Calculated properties

## β-Si3N4(0001) with 6.0 NH2 and 6.0 NH per nm², C atom (bonded to 2 H, and to N of the surface) of intact adsorbed CH2, coverage 0.67 per nm²
r2SCAN+rVV10 results
remark: at best metastable, as a reacted form is lower
d(C–H): 1.10 Å
d(C–N_surf): 1.54 Å
height above the topmost non-hydrogen atom of the adsorbate-free surface: 1.2 Å

## a-InGaZnO (In:Ga:Zn = 10:1:1), O atom (bonded to 3 In and 1 Ga; 2.35 Å from the defect) at an O vacancy (charge 0; the missing O was bonded to 2 In and 1 Ga; nearest metals In at 1.7 Å, In at 1.8 Å, Ga at 2.2 Å, In at 3.6 Å and Zn at 3.8 Å)
r²SCAN results
remark: such values missed their lab check; a learned potential made the glass; it may ionize in a larger cell
¹⁷O quadrupolar coupling constant C_Q: 2.78 MHz
electric-field-gradient (EFG) asymmetry η: 0.81

## wurtzite zinc(II) oxide, Se on the O site, charge +1, spin 1/2, about C1 symmetry, nucleus: Zn with 3 O at 1.92 to 1.93 Å and 1 Se at 2.49 Å, 2.49 Å from the atom with the most spin
PBEsol on HSE06 geometries results
remark: the isotropic part lacks core polarization
isotropic part of the zinc-67 hyperfine coupling: -10.7 MHz
Zn-67 anisotropic HFCC A$_{dip}$ (A∥ = A$_{iso}$ + 2A_dip): 3.31 MHz

## the gas-phase dissociative electron attachment e⁻ + AsBr3 → AsBr2 + Br⁻
ωB97M-V//ωB97X-D3(BJ) results
remark: not checked against measurements
thermodynamic threshold (T = 0 K): -0.79 eV

## a-InGaZnO (In:Ga:Zn = 5:1:6), O atom (bonded to 2 In and 1 Ga; 3.59 Å from the defect) at an O vacancy (charge 0; the missing O was bonded to 4 In; nearest metals In at 1.5 Å, In at 2.1 Å, In at 2.2 Å, In at 2.6 Å and Zn at 3.7 Å)
r²SCAN results
remark: not checked against measurements; a learned potential made the glass; with the core hole its sign may differ
ΔE$_{B}$(O 1s, initial state) with respect to the pristine-film O average: -0.01 eV
initial-state O 1s core-level binding energy shift relative to the same atom in the defect-free structure: -0.21 eV

## the aqueous cleavage of the Ti-N bond of Ti(OH)3-NHTi(OH)3 (a cluster model of the oxidised surface of a nitride of Ti) by HO2⁻ (keeping its O-O bond), 3 further explicit waters, etchant at 1 mol/L, a path on which the metal first binds the new group
ωB97M-V/SMD//B3LYP-D4 results
remark: this method missed its lab check; includes the metal's uptake of water; the metal may hold too few waters; forms with a further bridge, which can be much lower, were left out
free energy of the product complex with respect to the isolated reactants at 25 °C: -129.4 kJ/mol

## amorphous Ni$_{50}$Zr$_{50}$ with one Zr atom replaced by Ir, average over sites
r²SCAN results
remark: not checked against measurements; a learned potential made the glass; only 1 site gave a value; sites were chosen for an easy hop of the host's atom
E$_{m}$ (hop into adjacent Zr vacancy): 0.79 eV

## reaction cyclo[CH(SiH3)CHCHCHCH]* → (Cp)* + SiH3* on Si/Ti-terminated C54-TiSi2(131) (axes a < b < c)
r2SCAN+rVV10//rev-vdW-DF2 results
remark: the same calculation in rev-vdW-DF2 missed its lab check
forward barrier E$_{a}$,fwd, referenced to the adsorbed reactant: 0.64 eV
transition-state level on the energy profile, with the gas-phase reactant as zero: -1.84 eV